1. Cd5HgS3TeSe2 in Cm, -1.6% biaxial strain in the (001) plane: HSE06 volume per atom 28 Å3/atom
2. SrLa3Mg4 in I4/mmm, No. 139: vdW-DF-cx near-Fermi-level density of states (DOS, window half-width ≈ 0.4 eV) 1.022 states/eV per atom
3. Ru3Al2Si in Cmmm, No. 65: PBEsol+DMFT largest long-lived d-shell local moment in the paramagnetic state 0.078 μB, instantaneous d-shell moment (maximum over sites) 1.402 μB, QP mass enhancement 1.146
4. 9R-BaGeO3 in R-3m: PBEsol second-order elastic constant C13 48.82 GPa, second-order elastic constant C33 312.9 GPa, second-order elastic constant C44 48.96 GPa, VRH Poisson's ratio 0.262, aggregate compressional wave velocity VP 5.709 km s⁻¹, isotropic aggregate VS 3.243 km s⁻¹
5. beta′-TiNi2Al: HSE06 near-Fermi-level density of states (DOS, window half-width ≈ 0.2 eV) 0.621 states/eV per atom, Fermi-surface average of vF 4.127 10⁵ m/s
6. Li4Ag in I4/m, No. 87: r²SCAN near-Fermi-level density of states (DOS, window half-width ≈ 0.2 eV) 0.369 states/eV per atom
7. MnFe11Ir4 in Pm-3m, No. 221, (001) plane strained biaxially by +1.6%: WC net spin moment 2.2 Bohr magnetons per atom
8. Pd3In2Sn3 in R-3m, No. 166, external pressure of 10 GPa: HSE06 near-Fermi-level density of states (DOS, window half-width ≈ 0.2 eV) 0.311 states/eV per atom
9. Al6TeO12 in R-3, No. 148: SOGGA11 (remark: doubtful) reciprocal of the direction-averaged inverse hole effective mass 1.206 m₀
10. Hg2GeTe4 in I-4, No. 82: MACE-MPA-0 (machine-learned potential) E_f -0.1 eV/atom
11. carbon disulfide in Pbcn, No. 60, external pressure of 1 GPa: rVV10 (remark: doubtful) average electron effective mass 1.08 m₀
12. SnPtS4 in P3m1, No. 156, (0001) plane strained biaxially by -2%: PET-OMAD-S+D3(BJ) (machine-learned potential) (remark: doubtful: it relaxed to a cell whose proportions differ from the given one's by over 8%) volume per atom 19 Å3/atom
13. PbHg2SeTe2 in P3m1, No. 156: MS2 (remark: doubtful: it includes the strain energy of another functional's geometry) E_f -0.1 eV/atom
14. BaLaNSe in Pca21, No. 29: r²SCAN average electron effective mass 0.51 m₀
15. NbCr3Al2C2 in P3m1, No. 156, (0001) plane strained biaxially by -2%: PBEsol (remark: doubtful: the average over energy may be far from the value at the Fermi level itself, and can even change the other way) near-Fermi-level density of states (DOS, window half-width ≈ 0.2 eV) 0.685 states/eV per atom
16. Cd4AtI7 in Cm: HSE12 (remark: doubtful) reciprocal of the direction-averaged inverse hole effective mass 0.761 m₀
17. KInS2 in Pna21, No. 33, (100) plane strained biaxially by +1%: PET-OMAD-S+D3(BJ) (machine-learned potential) energy relative to the unstrained structure 1.122 meV per atom, avg. in-plane stress (+ = tension) 0.699 GPa
18. Y2Co5P2 in P4/mmm, No. 123, (001) plane strained biaxially by +3%: PBEsol relative change in the (001) interplanar spacing -2.669 %
19. In2BiSb in P-4m2, No. 115: PBEsol+D3 E_f 0.0 eV/atom
20. TiAg in Pm-3m, on the lattice of TiRu: r²SCAN-L near-Fermi-level density of states (DOS, window half-width ≈ 0.2 eV) 0.687 states/eV per atom, Fermi-surface average of vF 3.504 10⁵ m/s, spin polarization P close to the Fermi level -4.41 %, largest local magnetic moment (spin contribution) 0.751 μB
21. C10H9BrClNO2 in P21, No. 4, external pressure of 2 GPa: r²SCAN+rVV10+SOC reciprocal of the direction-averaged inverse hole effective mass 3.053 m₀
22. C18H12P4 in P-1, at 1 GPa: HSE06+D3 volume per atom 12 Å3/atom
23. Sr2BiSbO6 in C2/m: PBEsol bulk modulus K 132 GPa
24. Sc2Ni8ZnAu in P-4m2, No. 115: PET-OMat-S (machine-learned potential) volume per atom 13 Å3/atom
25. Ti2Ni3 in Cmcm, No. 63, [100] axis strained uniaxially by +1%: PBEsol near-Fermi-level density of states (DOS, window half-width ≈ 0.2 eV) 0.741 states/eV per atom, energy relative to the unstrained structure 0.819 meV per atom, applied uniaxial stress (σ > 0 for tension) 2.172 GPa
26. C5N4 in R3c, No. 161, (11-20) plane strained biaxially by +3%: r²SCAN+rVV10 optical absorption threshold at 10 per micron 6.404 eV, R at 589 nm 7.431 %, real part of the complex refractive index at 589 nm 1.750, Im(ñ) at 589 nm 0.000, real part of the complex refractive index at 193 nm 2.647, Im(ñ) at 193 nm 0.158
27. ZrPtSi in Pnma, No. 62, uniaxial [100] strain of +3.6%, laterally clamped: r²SCAN energy relative to the unstrained structure 18.62 meV per atom, applied uniaxial stress (σ > 0 for tension) 9.614 GPa
28. MgHgMn2Te4 in R3m, No. 160: PBEsol (remark: not the ground state) volume per atom 32 Å3/atom
29. ZnCu2Al3 in P4/mmm, No. 123: SevenNet-0 (machine-learned potential) (remark: doubtful: it relaxed to a cell whose proportions differ from the given one's by over 8%; without LO-TO splitting) ω_max(Γ) 370 1/cm
30. Pt4Ag2InGa in P4/mmm, +1% biaxial strain in the (001) plane: r²SCAN near-Fermi-level density of states (DOS, window half-width ≈ 0.4 eV) 0.271 states/eV per atom, energy relative to the unstrained structure 1.315 meV per atom, avg. in-plane stress (+ = tension) 1.570 GPa
31. PtNiSi2 in Pm, No. 6, (001) plane strained biaxially by -1.6%: PBEsol volume per atom 13 Å3/atom
32. Ag2HgSiSeTe3 in Cm: HSE06 volume per atom 30 Å3/atom